{"compound": "gas-phase reaction AlBrI2 → AlI2 + Br", "method": "r2SCAN-D4//PBE0-D3(BJ)", "remark": "not checked against measurements", "reaction enthalpy at 298 K [kJ/mol]": 390.9}
{"compound": "O interstitial in low-density amorphous InGaZnO4 (5.53 g/cm³)", "system": "site of a peroxide dumbbell at defect charge 0, one O lying 1.87 Å from Ga and 1.95 Å from Zn, its partner 1.96 and 2.19 Å from two Zn atoms, Fermi level at EC, half of one O2 molecule as reference", "method": "HSE06", "remark": "a learned potential made the glass; not checked against measurements, and a related check on crystals missed; one site in one model", "formation energy of the defect in the -2 charge state [eV]": -0.97}
{"compound": "In-Ga-Zn oxide (amorphous, 3:1:2 metal atomic ratio)", "system": "In atom (bonded to 5 O; to 6 O without the defect; 2.45 Å from the defect) at an O vacancy (charge 0; the missing O was bonded to 2 In and 1 Ga; nearest metals Ga at 1.5 Å, In at 1.8 Å, In at 2.5 Å, Ga at 3.4 Å and Zn at 3.5 Å)", "method": "r²SCAN", "remark": "not checked against measurements; a learned potential made the glass; with the core hole its sign may differ", "initial-state In 1s core-level binding energy shift relative to the In average in the defect-free film [eV]": -0.29, "In 1s binding energy shift without final-state effects, relative to the same atom in the absence of the defect [eV]": 0.13}
{"compound": "C", "space_group": "Fd-3m, #227", "system": "V_C, net spin moment: 2 μB for charge 0, 3 μB for charge -1, metastable defect configuration for charge 0", "method": "DD-r2SCAN", "remark": "such values missed their lab check", "relaxation energy in charge state 0, from the equilibrium geometry of charge state -1 [eV]": 0.12, "Huang–Rhys factor on the q = 0 potential energy surface, starting from the q = -1 structure": 1.4, "effective phonon energy at charge 0, 0/-1 configuration coordinate [meV]": 81, "relaxation energy in charge state -1, from the equilibrium geometry of charge state 0 [eV]": 0.11, "Huang–Rhys factor on the q = -1 potential energy surface, starting from the q = 0 structure": 1.4, "effective phonon energy at charge -1, 0/-1 configuration coordinate [meV]": 78}
{"compound": "(31-40)-plane 180° domain wall of wz-ZnO", "system": "IDB* inversion domain boundary, kinks every 3½ unit cells, wall step by motion of these kinks", "method": "LDA on r2SCAN+rVV10 geometries", "remark": "not checked against measurements", "domain-wall energy [mJ/m²]": 209, "DW migration barrier (whole wall, one step) [mJ/m²]": 71.0}
{"compound": "the first intermediate in the aqueous cleavage of the Nb-O bond of NbO(OH)2-ONbO(OH)2 (a cluster model of Nb2O5) by H2O2 (keeping its O-O bond)", "system": "3 further explicit waters, etchant at 1 mol/L, a path on which the metal first binds the new group; at this point: with the bond whole and a new group other than water on the metal", "method": "B3LYP-D4/C-PCM", "Nb–O(leaving group) distance [Å]": 2.142}
{"compound": "amorphous SiO2 with 4.1 OH/nm²", "system": "reaction O-H* + MoCp2H2 → O-MoH(C5H5)2* + H2 (MoCp2H2 = bis(cyclopentadienyl)dihydridomolybdenum), 1.45 nm² supercell, gas pressure 10 Pa", "method": "transition-state theory on ωB97M-V//r2SCAN+rVV10", "remark": "r2SCAN+rVV10 missed its lab check on sticking probabilities; a higher saddle may lie on the way; one patch of a glass that a learned potential made; the adsorbed and transition states count from slightly different forms of the surface; the reference surface relaxed to a lower form; the slab has a lower form; the surface rearranged as it relaxed", "Arrhenius Ea of the reaction from the adsorbed state at 250 °C [eV]": 1.45, "log10 k_fwd (k_fwd in s⁻¹, adsorbed reactant) at 250 °C": -1.0}
{"compound": "thermal ABC-type ALD of MoSi2 (A = Mo(CO)6, B = SiH4, C = H2) on Si-terminated tetragonal MoSi2(112)", "system": "doses: 10 Pa for 2 s then 100 Pa for 10 s then 100 Pa for 10 s, with 5 s purges", "method": "a mean-field microkinetic model on RPBE//rev-vdW-DF2 (worse than guessing on published processes)", "remark": "this model missed its lab check; the model has no sink for the precursor's carbon, so any that stays limits growth; saturation is unsure, as dense layers rebuild the surface; no growth of MoSi2; that may be false, as this functional puts deposition too far uphill", "net per-cycle Mo growth at 400 °C [atoms/nm²]": 0.00, "net per-cycle Si growth at 400 °C [atoms/nm²]": 0.00}
{"compound": "W", "space_group": "Im-3m, #229", "system": "71° mixed dislocation with Burgers vector 1/2⟨111⟩, Burgers vector b = 1/2⟨111⟩, line direction ξ = ⟨111⟩, glide on (110), dipole supercell, d_core–core = 22 Å", "method": "r2SCAN on PBEsol geometries", "remark": "not checked against measurements", "dislocation line energy (core + elastic) [eV/Å]": 2.171}
{"compound": "the gas-phase oxidative addition RhCl(CO) + H2 → RhH2Cl(CO)", "method": "ωB97X-D3(BJ)", "Δ‡S at 298 K and 1 bar (triplet path, vs. separated reactants) [J/(mol K)]": -91.5, "zero-point correction to the triplet barrier height measured from the separated reactants [kJ/mol]": 5.0}
{"compound": "In-Ga-Zn oxide (amorphous, 1:1:4 metal atomic ratio)", "system": "O atom (bonded to 1 In, 1 Ga and 2 Zn; 3.60 Å from the defect) at interstitial H (charge +1; as a hydroxyl; nearest metals Zn at 2.5 Å, Zn at 2.5 Å, Zn at 2.6 Å, Zn at 2.7 Å and Ga at 3.2 Å)", "method": "LAK on r2SCAN geometries", "remark": "such values missed their lab check; a learned potential made the glass", "¹⁷O QCC (C_Q) [MHz]": 3.33}
{"compound": "tetragonal (P42/nmc) HfO2 with N on 3.12% of the anion sites and F on 3.12% of the anion sites", "system": "stress-free, Hf32O60N2F2 cell", "method": "r²SCAN", "remark": "the same calculation in r2SCAN+rVV10 missed its lab check; the tetragonal cell is distorted, and is tetragonal only on average", "one third of the trace of the static dielectric tensor at fixed strain": 29.0, "smallest principal component of the clamped static dielectric tensor": 19.1, "ε2^S (static, ε1^S ≤ ε2^S ≤ ε3^S, principal values)": 32.0, "largest principal low-frequency dielectric constant, clamped (fixed strain)": 35.7}
{"compound": "clean (111) surface of copper", "system": "isopropoxodimethylaluminium adsorbed on a full inhibitor layer of butanethiol (bound by BuSH → C4H9S* + ½ H2; 6.1 per nm²), 1.48 nm² periodic slab model", "method": "r2SCAN+rVV10", "shortest aluminum–hydrogen distance, from the molecule to an inhibitor [Å]": 2.56, "vertical distance of the precursor's Al above the undisturbed layer's highest heavy atom [Å]": 3.1, "net QTAIM (Bader) charge of the adsorbed species [e]": 0.01}
{"compound": "dissociative electron ionisation of an isolated MoF2(NH2) molecule into MoF2⁺, neutral NH2 and 2 outgoing electrons", "method": "r2SCAN-D4//ωB97X-D3(BJ)", "remark": "not checked against measurements", "reaction threshold energy from thermochemistry at 0 K [eV]": 12.55}
{"compound": "(21-32) twin interface in hcp Ru", "method": "r²SCAN", "shortest Ru-Ru contact [Å]": 2.45}
{"compound": "SiMe2Cl2 adsorbed on hydroxylated monoclinic ZrO2(-111), with 4.5 bridging OH per nm²", "system": "not dissociated, surface concentration 0.75E14 cm-2", "method": "r2SCAN+rVV10", "remark": "partly dissociated, with a bond stretched by over 18%; at best metastable, as a reacted form is lower in r2SCAN+rVV10; a bond of the surface opens", "deformation energy of the surface [eV]": 1.97, "molecular deformation energy on adsorption [eV]": 3.75, "interaction energy between the distorted adsorbate and distorted surface [eV]": -6.66, "nonlocal vdW term of the adsorption energy [eV]": -0.53}
{"compound": "Si(100)-(2×1), with one H on each dimer atom", "system": "F atom (bonded to Si of the surface; one of 2 alike) of reacted SF6 (split into F4S (with no bond to the surface) and 2 × F (on Si)), coverage 0.85 per nm²", "method": "HSE06 ΔSCF on r2SCAN+rVV10 geometries", "remark": "its lab check passed, but had no case like this; other products may be lower", "EB(F 1s) (adsorbate-free surface E_vac = 0, calibrated to one experimental line) [eV]": 690.66}
{"compound": "isolated neutral F–Na atom pair", "system": "minimum-energy electronic state among those found", "method": "scalar-relativistic r2SCAN", "highest occupied orbital eigenvalue εH at 1.4 Å [eV]": -4.90, "highest occupied orbital eigenvalue εH at 1.5 Å [eV]": -5.29}
{"compound": "a shorted capacitor of polar (Pca21) Hf0.5Zr0.5O2 (111) between Ru(0001) electrodes", "system": "6 cation planes thick, ordered alloy, hcp Ru strained to fit the film, abrupt single-domain model, polarization counted from cubic fluorite, with 1/4 O removed for each outermost cation at its top interface, at the bottom electrode", "method": "r2SCAN+rVV10", "remark": "this method missed its lab check; includes any change in the interface's bonding", "n-type Schottky barrier for P away from the electrode relative to P toward it [eV]": -0.24, "thick-film-scaled change in the interfacial barrier EC − EF on ferroelectric switching (P away from minus toward the electrode) [eV]": -0.22, "eff. screening length [Å]": -0.031}
{"compound": "the gas-phase reaction Si(CH3)3(NHSi(CH3)3) + SiH(OSiH3)3 → Si(CH3)3(Si(OSiH3)3) + Si(CH3)3(NH2)", "system": "second reactant: a molecular model of a hydride; surface modeled: silica", "method": "r2SCAN-D4//ωB97X-D3(BJ)", "remark": "not checked against measurements", "singlet TS enthalpy relative to isolated reactants (T = 298 K) [kJ/mol]": 215.4}
{"compound": "In-Ga-Zn oxide (amorphous, 5:1:3 metal atomic ratio)", "system": "O atom (bonded to 3 In and 1 Zn at 1.95 to 2.29 Å), quenched structure 4, no defects", "method": "r²SCAN", "remark": "such values missed their lab check; a learned potential made the glass", "¹⁷O QCC (C_Q) [MHz]": 1.32, "quadrupolar asymmetry": 0.36}
{"compound": "the gas-phase dissociative ionization e⁻ + TeCl2 → TeCl + Cl⁺ + 2 e⁻", "method": "PBE0-D3(BJ)//ωB97X-D3(BJ)", "remark": "not checked against measurements", "reaction threshold energy from thermochemistry at 0 K [eV]": 15.54}
{"compound": "P in place of one Al atom in the top plane of the Al/Co-terminated CoAl(110) surface", "method": "rev-vdW-DF2", "remark": "this method missed its lab check on pure metals", "formation energy of substitutional P at the Al site relative to PH3(g) − 3/2 H2(g) and Al(s) [eV]": -0.83, "solute segregation energy (zero at the corresponding site 4.1 Å deep, negative where this site is more stable) [eV]": -0.99}
{"compound": "a Si dangling bond (backed by two N and one O) near the interface of Si4O5N2 on Si(001)", "system": "1.9 Å into the amorphous Si4O5N2 from interface 1, total charge 0, reaction: Si-H + H2O → Si-OH + H2", "method": "r2SCAN+rVV10", "remark": "one path at one site in one model; not checked against measurements", "ETS − EIS [eV]": 1.81, "reverse barrier [eV]": 2.41, "reaction energy, ΔE [eV]": -0.61}
{"compound": "B-Ta2O5", "system": "K_i", "method": "r2SCAN with HSE06 band edges", "remark": "a lower state may be missing", "highest stable charge state [e]": 1, "lowest stable defect charge state [e]": 0.00}
{"compound": "the reaction Rh(acac)3* → Rh(acac)2* + acac* on Rh(111) precovered with 5.1 H per nm²", "system": "1.57 nm² cell, acac: acetylacetonate", "method": "harmonic transition-state theory on optB88-vdW//rev-vdW-DF2", "remark": "the same calculation in rev-vdW-DF2 missed its lab check on clean surfaces' barriers; DFT didn't follow the whole path; may be too fast, as any rise to the separated fragments isn't counted", "log₁₀ of the forward rate constant kf (s⁻¹) at 200 °C": 3.8, "log₁₀ of the forward rate constant kf (s⁻¹) at 300 °C": 5.5, "log₁₀ of the forward rate constant kf (s⁻¹) at 400 °C": 6.7}
{"compound": "first transition state for cleavage of the Ge–O bond in the GeO2 cluster model Ge(OH)3-OGeH3 by OH⁻ in aqueous solution", "system": "3 further explicit waters, etchant at 1 mol/L, associative path; at this point: Ge-O forms and H transfer", "method": "B3LYP-D4/C-PCM", "Ge–O(leaving group) distance [Å]": 1.825, "unsigned wavenumber of the imaginary mode [cm-1]": 175, "germanium–oxygen separation along the forming bond [Å]": 2.185, "angle of the bond being formed to the leaving-group bond [deg]": 174}
{"compound": "N at the coincidence-type interphase boundary between (111)-oriented Cu and (0001)-oriented, Ta-terminated trigonal Ta2N", "system": "lowest-energy interstitial position, area per solute 0.72 nm², commensurate at 13:9 surface cells, twist angle of 13.9°, in-plane strains of -1.2% and -1.2% in Ta2N", "method": "r²SCAN", "remark": "not checked against measurements; an idealized interface, with no sites tried inside the Ta2N", "solute segregation energy, referenced to an interstitial site in bulk Cu (negative values favour segregation) [eV]": -2.63}
{"compound": "suspended 5-cation-layer-thick TiO2 membrane cut parallel to the (001) plane of anatase (I41/amd)", "system": "zero adsorbate coverage", "method": "r2SCAN+rVV10", "remark": "not checked against measurements; the k-mesh can miss a band edge", "E_vac − E_VBM averaged over both surfaces [eV]": 6.77, "electron affinity χ (two-surface average) [eV]": 4.54, "calculated band gap (counting any surface states) [eV]": 2.2}
{"compound": "bare monoclinic HfO2(-111)", "system": "ordered monolayer of the thiol C6HF5S (R-SH → RS* + H*, R = pentafluorophenyl, H* on a surface anion), 2.29 molecules per nm², 1 per cell", "method": "rev-vdW-DF2", "remark": "not checked against measurements", "monolayer formation energy per molecule from the uncoated substrate and the vapor (negative values favorable) [eV]": -2.07, "reaction energy per unit area relative to the uncoated surface and gas-phase molecules (negative = favorable) [eV/nm²]": -4.8}
{"compound": "reaction MoO2(acac)2* → MoO2(acac)* + acac* on Mo(111)", "system": "acac: acetylacetonate", "method": "rev-vdW-DF2", "remark": "this method puts whole depositions too far uphill", "energy of reaction with all species adsorbed separately [eV]": -1.38}
{"compound": "bare, unpassivated (100) TiN", "system": "Cl atom (in Cl4Mo; bonded to Mo, and to Ti of the surface; one of 4 alike) of the adsorbed product of the step MoCl5 → MoCl4* + Cl*, surface coverage 0.86 nm⁻²", "method": "PBEsol ΔSCF on r2SCAN+rVV10 geometries", "remark": "its lab check passed, but had no case like this; the product may have lower forms", "Cl 2p3/2 core-level binding energy (CLBE, Fermi-level reference, aligned to one measured peak) [eV]": 198.91}